Computed values

formula & symmetry & method & result \\
\hline
GaHf$_{4}$S$_{8}$ & F$\bar{4}$3m & r²SCAN & Ga 4s PDOS per atom integrated over occupied states 1.3; mean energy of the filled gallium 4s states measured from the Fermi level -7.18 eV; Ga 4p PDOS per atom integrated over occupied states 1.5; Hf 5d PDOS per atom integrated over occupied states 2.8; S 3p PDOS per atom integrated over occupied states 4.6; mean energy of the filled sulfur 3p states measured from the Fermi level -4.62 eV \\
GaIr$_{2}$LaP & P4/nmm & r²SCAN & La 5d PDOS per atom integrated over occupied states 2.2; mean energy of the filled lanthanum 5d states measured from the Fermi level -3.23 eV; La 4f PDOS per atom integrated over occupied states 0.2; mean energy of the filled lanthanum 4f states measured from the Fermi level -2.16 eV; Ir 5d PDOS per atom integrated over occupied states 7.9; mean energy of the filled iridium 5d states measured from the Fermi level -3.27 eV \\
Ca$_{2}$Ir$_{4}$MgSn$_{3}$ & P$\bar{4}$m2 & r²SCAN & Ir 5d PDOS per atom integrated over occupied states 8.4; mean energy of the filled iridium 5d states measured from the Fermi level -2.35 eV; Sn 5s PDOS per atom integrated over occupied states 1.5; mean energy of the filled tin 5s states measured from the Fermi level -8.15 eV; Sn 5p PDOS per atom integrated over occupied states 3.0; mean energy of the filled tin 5p states measured from the Fermi level -3.56 eV \\
C$_{2}$H$_{6}$Cd$_{3}$I$_{6}$N$_{2}$O$_{2}$ & Pnnm & r2SCAN+rVV10 & Cd 4d PDOS per atom integrated over occupied states 10; Cd 4d-band center vs. VBM (occupied states) -7.74 eV; C 2p PDOS per atom integrated over occupied states 2.1; C 2p-band center vs. VBM (occupied states) -6.79 eV; O 2p PDOS per atom integrated over occupied states 4.8; O 2p-band center vs. VBM (occupied states) -4.18 eV \\
Bi$_{3}$Cl$_{7}$Po & P3m1 & r2SCAN+rVV10 & Bi 6s PDOS per atom integrated over occupied states 2.0; Bi 6s-band center vs. VBM (occupied states) -9.57 eV; Bi 6p PDOS per atom integrated over occupied states 2.0; Po 6p PDOS per atom integrated over occupied states 4.1; Po 6p-band center vs. VBM (occupied states) -0.97 eV; Cl 3p PDOS per atom integrated over occupied states 5.4 \\
Mn3Pt12Sn & P4/mmm & r²SCAN & Sn 5p PDOS per atom integrated over occupied states 2.5; mean energy of the filled tin 5p states measured from the Fermi level -5.30 eV \\
FeHfSb & F$\bar{4}$3m & r²SCAN & Hf 5d PDOS per atom integrated over occupied states 3.2; mean energy of the filled hafnium 5d states measured from the Fermi level -2.35 eV; Fe 3d PDOS per atom integrated over occupied states 7.0; mean energy of the filled iron 3d states measured from the Fermi level -1.91 eV; Sb 5s PDOS per atom integrated over occupied states 1.5; mean energy of the filled antimony 5s states measured from the Fermi level -10.50 eV \\
IrLaZn$_{11}$ & C2/m & r²SCAN & Zn 3d PDOS per atom integrated over occupied states 10; mean energy of the filled zinc 3d states measured from the Fermi level -7.65 eV \\
B$_{2}$Fe$_{6}$Ge & Immm & r²SCAN & B 2p PDOS per atom integrated over occupied states 2.8; mean energy of the filled boron 2p states measured from the Fermi level -5.07 eV \\
tetragonal BiLaOS$_{2}$ & - & r2SCAN+rVV10 & Bi 6p PDOS per atom integrated over occupied states 2.0; Bi 6p-band center vs. VBM (occupied states) -3.35 eV; O 2p PDOS per atom integrated over occupied states 4.7; O 2p-band center vs. VBM (occupied states) -1.93 eV; S 3p PDOS per atom integrated over occupied states 4.7; S 3p-band center vs. VBM (occupied states) -1.90 eV \\
K$_{3}$Se$_{6}$U$_{2}$Y & C2/m & r2SCAN+rVV10 & Se 4p PDOS per atom integrated over occupied states 4.8; Se 4p-band center vs. VBM (occupied states) -3.35 eV \\
ZrAu4In & Cmmm & r²SCAN & Zr 4d PDOS per atom integrated over occupied states 3.1; mean energy of the filled zirconium 4d states measured from the Fermi level -3.20 eV; Au 5d PDOS per atom integrated over occupied states 9.6; mean energy of the filled gold 5d states measured from the Fermi level -5.32 eV; In 5s PDOS per atom integrated over occupied states 1.3; mean energy of the filled indium 5s states measured from the Fermi level -6.89 eV \\